Relaxed structures from a DFT study of CH2 adsorbed on Si-terminated PtSi(011) (axes b < a < c) precovered with 15.8 Si per nm²

They can include metastable forms and reference structures, such as a clean host or a free molecule. Learned potentials proposed many of the starting structures, and made any amorphous part.

A slab (CH2Pt48Si73), relaxed in rev-vdW-DF2 with the first 48 atoms held:
124
Lattice="13.2958 0 0 -5.9615 11.8844 0 0 0 25" pbc="T T F"
Si 6.135 1.099 6
Si 12.101 1.52 6
Si 1.321 4.07 6
Si 7.286 4.491 6
Si -3.494 7.041 6
Si 2.472 7.462 6
Si 4.988 10.012 6
Si -2.342 10.433 6
Pt 3.877 0.831 6.859
Pt 8.06 2.352 6.859
Pt -0.938 3.802 6.859
Pt 3.245 5.323 6.859
Pt 7.544 6.773 6.859
Pt -1.569 8.294 6.859
Pt 2.729 9.744 6.859
Pt 6.912 11.265 6.859
Pt 10.164 0.376 7.21
Pt 1.167 1.826 7.21
Pt 5.35 3.347 7.21
Pt 9.648 4.797 7.21
Pt 0.535 6.318 7.21
Pt 4.834 7.768 7.21
Pt -4.279 9.289 7.21
Pt 0.019 10.739 7.21
Si 7.906 0.108 8.069
Si 10.422 2.658 8.069
Si 3.091 3.079 8.069
Si 5.607 5.629 8.069
Si -1.723 6.051 8.069
Si 0.793 8.601 8.069
Si 6.758 9.022 8.069
Si -4.021 11.572 8.069
Si 4.608 0.151 9.099
Si 7.124 2.701 9.099
Si -0.206 3.122 9.099
Si 2.31 5.672 9.099
Si 8.275 6.093 9.099
Si -2.505 8.643 9.099
Si 3.461 9.065 9.099
Si 5.977 11.615 9.099
Pt 0.567 0.984 9.958
Pt 4.866 2.433 9.958
Pt 9.049 3.955 9.958
Pt 0.051 5.405 9.958
Pt 4.234 6.926 9.958
Pt 8.533 8.376 9.958
Pt -0.58 9.897 9.958
Pt 3.719 11.347 9.958
Pt 6.948 0.443 10.298
Pt 11.152 1.948 10.296
Pt 2.109 3.394 10.279
Pt 6.348 4.929 10.316
Pt -2.694 6.365 10.292
Pt 1.538 7.886 10.303
Pt -3.322 10.865 10.304
Pt 5.833 9.374 10.383
Si -0.72 7.616 11.005
Si 2.9 1.279 11.109
Si 8.895 1.693 11.119
Si -1.914 4.239 11.132
Si 4.074 4.646 11.053
Si 1.764 10.202 11.112
Si 6.576 7.217 11.169
Si 7.741 10.637 11.27
Si -0.368 1.27 12.236
Si 0.747 4.689 12.218
Si 3.29 7.227 12.217
Si 9.197 7.631 12.195
Si -1.551 10.233 12.188
Si 4.417 10.569 12.219
Si 5.609 1.788 12.259
Si 8.042 4.293 12.254
Pt 10.635 0.934 13.046
Pt 1.557 2.587 13.083
Pt 10.028 5.489 13.113
Pt 0.979 6.948 13.105
Pt -1.772 7.911 13.067
Pt -3.84 9.895 13.076
Pt 0.398 11.489 13.087
Pt 3.144 4.974 13.248
Pt 5.214 8.479 13.178
Pt 3.603 0.512 13.279
Pt 8.018 2.023 13.341
Pt -1.157 3.454 13.336
Pt 2.447 9.386 13.304
Pt 7.318 6.475 13.418
Pt 5.959 3.867 13.641
Pt 6.803 10.996 13.663
Si 0.082 9.183 14.104
Si 3.809 2.792 14.18
Si 9.898 3.281 14.216
Si -0.953 5.808 14.156
Si 4.957 6.195 14.225
Si 2.71 11.682 14.176
Si 7.634 8.77 14.254
Si 1.367 0.492 14.409
Si 5.655 0.185 15.329
Si 11.292 0.279 15.465
Si -3.192 9.519 15.507
Si 1.068 2.813 15.62
Si 1.128 6.577 15.633
Si 4.518 8.462 15.61
Si 12.01 2.529 15.715
Si 10.246 5.668 15.674
Si 2.182 8.743 15.721
Si 6.062 2.582 15.794
Si 2.737 4.89 15.77
Si 8.143 6.692 15.84
Si -2.616 11.752 15.813
Si 6.445 5.078 15.94
Si 8.364 2.156 16.006
Si 6.241 10.045 16.075
Si -1.085 8.672 16.222
Si 3.123 11.863 16.528
Si 3.771 2.869 16.6
Si -0.975 6.337 16.747
Si 4.553 6.329 16.658
Si 1.048 10.567 16.69
Si 10.129 3.569 16.771
Si 8.203 8.847 16.799
Si 2.106 1.304 17.256
C -0.275 9.659 17.706
H -1.006 10.335 18.176
H 0.108 8.947 18.454

A slab (CH2Pt48Si73), relaxed in rev-vdW-DF2 with the first 48 atoms held:
124
Lattice="13.2958 0 0 -5.9615 11.8844 0 0 0 25" pbc="T T F"
Si 6.135 1.099 6
Si 12.101 1.52 6
Si 1.321 4.07 6
Si 7.286 4.491 6
Si -3.494 7.041 6
Si 2.472 7.462 6
Si 4.988 10.012 6
Si -2.342 10.433 6
Pt 3.877 0.831 6.859
Pt 8.06 2.352 6.859
Pt -0.938 3.802 6.859
Pt 3.245 5.323 6.859
Pt 7.544 6.773 6.859
Pt -1.569 8.294 6.859
Pt 2.729 9.744 6.859
Pt 6.912 11.265 6.859
Pt 10.164 0.376 7.21
Pt 1.167 1.826 7.21
Pt 5.35 3.347 7.21
Pt 9.648 4.797 7.21
Pt 0.535 6.318 7.21
Pt 4.834 7.768 7.21
Pt -4.279 9.289 7.21
Pt 0.019 10.739 7.21
Si 7.906 0.108 8.069
Si 10.422 2.658 8.069
Si 3.091 3.079 8.069
Si 5.607 5.629 8.069
Si -1.723 6.051 8.069
Si 0.793 8.601 8.069
Si 6.758 9.022 8.069
Si -4.021 11.572 8.069
Si 4.608 0.151 9.099
Si 7.124 2.701 9.099
Si -0.206 3.122 9.099
Si 2.31 5.672 9.099
Si 8.275 6.093 9.099
Si -2.505 8.643 9.099
Si 3.461 9.065 9.099
Si 5.977 11.615 9.099
Pt 0.567 0.984 9.958
Pt 4.866 2.433 9.958
Pt 9.049 3.955 9.958
Pt 0.051 5.405 9.958
Pt 4.234 6.926 9.958
Pt 8.533 8.376 9.958
Pt -0.58 9.897 9.958
Pt 3.719 11.347 9.958
Pt 2.117 3.405 10.25
Pt 6.949 0.444 10.265
Pt 11.15 1.961 10.276
Pt 6.363 4.932 10.299
Pt -2.703 6.36 10.284
Pt 1.508 7.9 10.321
Pt -3.316 10.875 10.321
Pt 5.833 9.364 10.372
Si 2.917 1.286 11.124
Si 8.882 1.702 11.096
Si -1.918 4.249 11.142
Si 4.091 4.637 11.061
Si -0.764 7.639 11.102
Si 1.765 10.204 11.124
Si 6.577 7.208 11.181
Si 7.728 10.636 11.257
Si -0.414 1.254 12.19
Si 0.754 4.701 12.19
Si 3.288 7.181 12.211
Si 9.241 7.597 12.21
Si -1.577 10.241 12.185
Si 4.43 10.539 12.208
Si 5.585 1.842 12.316
Si 7.985 4.276 12.273
Pt 10.605 0.929 12.945
Pt 1.543 2.538 12.946
Pt 0.4 11.521 13.014
Pt 10.048 5.498 13.117
Pt 0.986 6.929 13.106
Pt -3.908 9.853 13.057
Pt 5.233 8.425 13.166
Pt 3.555 0.464 13.326
Pt 8.013 2.023 13.312
Pt -1.144 3.47 13.342
Pt 3.144 4.927 13.253
Pt -1.699 8.018 13.296
Pt 2.507 9.357 13.294
Pt 7.291 6.386 13.413
Pt 6.749 11.001 13.638
Pt 5.945 3.747 13.976
Si 0.204 9.312 14.128
Si 3.753 2.754 14.242
Si 9.883 3.255 14.233
Si -0.964 5.812 14.193
Si 4.949 6.127 14.238
Si 2.689 11.678 14.174
Si 7.563 8.74 14.255
Si 1.266 0.54 14.389
Si 5.5 0.075 15.264
Si 0.746 3.064 15.299
Si 11.15 0.244 15.364
Si 4.356 8.465 15.543
Si -3.456 9.548 15.531
Si 1.071 6.574 15.628
Si 10.166 5.557 15.67
Si 11.842 2.438 15.766
Si 2.666 4.903 15.787
Si 8.117 6.699 15.822
Si -2.769 11.736 15.847
Si -1.517 8.345 15.88
Si 2.018 8.794 15.852
Si 8.376 1.91 15.996
Si 6.104 2.328 15.963
Si 6.451 5.101 16.015
Si 6.102 10.022 16.02
Si 3.125 11.584 16.498
Si 3.237 2.739 16.59
Si 4.499 6.349 16.636
Si 0.095 9.998 16.586
Si 9.983 3.476 16.797
Si -1.04 6.198 16.772
Si 8.012 8.821 16.835
Si 1.458 1.168 16.902
C 4.931 2.558 17.451
H 4.945 1.636 18.058
H 5.165 3.416 18.097

A slab (CH2Pt48Si73), relaxed in rev-vdW-DF2 with the first 48 atoms held:
124
Lattice="13.2958 0 0 -5.9615 11.8844 0 0 0 25" pbc="T T F"
Si 6.135 1.099 6
Si 12.101 1.52 6
Si 1.321 4.07 6
Si 7.286 4.491 6
Si -3.494 7.041 6
Si 2.472 7.462 6
Si 4.988 10.012 6
Si -2.342 10.433 6
Pt 3.877 0.831 6.859
Pt 8.06 2.352 6.859
Pt -0.938 3.802 6.859
Pt 3.245 5.323 6.859
Pt 7.544 6.773 6.859
Pt -1.569 8.294 6.859
Pt 2.729 9.744 6.859
Pt 6.912 11.265 6.859
Pt 10.164 0.376 7.21
Pt 1.167 1.826 7.21
Pt 5.35 3.347 7.21
Pt 9.648 4.797 7.21
Pt 0.535 6.318 7.21
Pt 4.834 7.768 7.21
Pt -4.279 9.289 7.21
Pt 0.019 10.739 7.21
Si 7.906 0.108 8.069
Si 10.422 2.658 8.069
Si 3.091 3.079 8.069
Si 5.607 5.629 8.069
Si -1.723 6.051 8.069
Si 0.793 8.601 8.069
Si 6.758 9.022 8.069
Si -4.021 11.572 8.069
Si 4.608 0.151 9.099
Si 7.124 2.701 9.099
Si -0.206 3.122 9.099
Si 2.31 5.672 9.099
Si 8.275 6.093 9.099
Si -2.505 8.643 9.099
Si 3.461 9.065 9.099
Si 5.977 11.615 9.099
Pt 0.567 0.984 9.958
Pt 4.866 2.433 9.958
Pt 9.049 3.955 9.958
Pt 0.051 5.405 9.958
Pt 4.234 6.926 9.958
Pt 8.533 8.376 9.958
Pt -0.58 9.897 9.958
Pt 3.719 11.347 9.958
Pt 2.127 3.396 10.248
Pt 6.955 0.45 10.282
Pt 11.135 1.944 10.294
Pt 6.365 4.926 10.295
Pt -2.705 6.369 10.286
Pt 1.507 7.909 10.333
Pt 5.824 9.366 10.331
Pt -3.303 10.875 10.328
Si 4.093 4.637 11.023
Si 8.882 1.703 11.139
Si -1.939 4.251 11.105
Si 6.59 7.208 11.144
Si -0.76 7.641 11.107
Si 2.93 1.274 11.173
Si 1.773 10.205 11.165
Si 7.735 10.626 11.217
Si -0.425 1.272 12.178
Si 0.773 4.746 12.175
Si 3.254 7.189 12.19
Si 9.275 7.589 12.217
Si -1.581 10.239 12.203
Si 4.429 10.585 12.226
Si 5.582 1.8 12.291
Si 8.075 4.249 12.313
Pt 1.538 2.517 12.932
Pt 5.241 8.391 13.047
Pt 0.397 11.497 13.004
Pt 10.654 0.987 13.082
Pt -3.893 9.864 13.069
Pt 3.105 4.916 13.184
Pt 10.071 5.478 13.184
Pt 0.992 6.97 13.153
Pt -1.092 3.542 13.252
Pt -1.708 8.004 13.293
Pt 8.02 2.019 13.383
Pt 7.33 6.387 13.376
Pt 2.553 9.371 13.376
Pt 3.56 0.468 13.451
Pt 6.732 10.945 13.53
Pt 5.915 3.789 13.775
Si -0.96 5.822 14.237
Si 4.954 6.107 14.152
Si 7.551 8.707 14.202
Si 0.211 9.303 14.172
Si 2.678 11.687 14.213
Si 1.229 0.489 14.317
Si 3.721 2.793 14.281
Si 10.019 3.15 14.268
Si 0.531 3.166 15.188
Si 5.465 0.136 15.251
Si 11.158 0.274 15.45
Si 4.24 8.466 15.381
Si -3.569 9.498 15.558
Si 2.54 4.88 15.675
Si 1.059 6.683 15.68
Si 10.162 5.445 15.766
Si 8.05 6.532 15.808
Si -1.598 8.325 15.849
Si 5.925 2.496 15.932
Si 6.015 9.951 15.871
Si -2.787 11.642 15.932
Si 1.987 8.952 16.021
Si 8.249 1.926 16.06
Si 6.273 5.014 16.053
Si 4.341 6.367 16.525
Si 3.073 11.599 16.538
Si 1.691 1.464 16.611
Si 12.232 2.05 16.569
Si -0.066 10.047 16.574
Si 3.548 2.952 16.719
Si 10.099 3.27 16.719
Si -1.059 6.213 16.787
Si 7.87 8.712 16.773
C 0.227 1.341 17.831
H 0.007 0.333 18.213
H 0.412 2.019 18.68
